Computed values

HISS predicts that C on Si's site with added H near the interface of nitrided SiO2 on the polar faces of 4H-SiC (3.2 Å into 4H-SiC from interface 1, Si face (0001) of 4H-SiC against nitrided SiO2) (remark: one site in one model; not checked against measurements) has an E_b(H) at constant q = -1 (vs. free H atom, E_b > 0 means bound) of 3.55 eV and a binding energy with respect to free atomic hydrogen for a Fermi level at the 4H-SiC conduction-band edge (positive means favourable) of 3.55 eV.